Simulation summary

Compound  Space group  System  Method  Remark  Bader charge of the Pd atom in charge state +1 [e]  Bader charge of the Pd atom in charge state 0 [e]  Bader charge of the Pd atom in charge state -1 [e]
cubic Al3InP4  No. 215  Pd substituting for In, chemically ordered alloy  r2SCAN  this charge state isn't settled  0.01  0.05  -0.01